## rock-salt strontium monoxide
DD-r2SCANH with spin-orbit coupling results
DD-r2SCANH minimum direct gap minus fundamental gap: 0.08 eV

## cubic PbTiO3 (space group Pm-3m)
DD-r2SCANH with spin-orbit coupling results
DD-r2SCANH minimum direct gap minus fundamental gap: 0.02 eV